Computed values

monoclinic BaBiO3 [C2/m]
functional: LDA
remark: doubtful: the gap is so narrow that the bands may be crossed or inverted
calculated VBM–CBM gap: 0.1 eV

tetragonal CoFe2Pt2 [I4mm]
functional: HSE06
calculated VBM–CBM gap: 0.0 eV

tetragonal BaCu2F2S2Sr [P4mm], under +3.6% shear between [110] and [001]
functional: LDA
calculated VBM–CBM gap: 1.5 eV

orthorhombic AlO4V [Cmcm]
functional: PBEsol0
calculated VBM–CBM gap: 5.4 eV